First-principles data

compound, space group, method, remark, energy of formation [eV/atom]
rhombohedral BiO₃Ru, "R3m, no. 160", r²SCAN, doubtful: it includes the strain energy of another functional's geometry, -0.96
trigonal I₂KTl, "P3̄m1, no. 164", PBE, -, -1.17
trigonal ordered MoS₁.₅Te₀.₅, "P3m1, no. 156", PBE+D3(BJ), -, -0.79
trigonal AsOsTi, "P31m, no. 157", MACE-MPA-0 (machine-learned potential), -, -0.50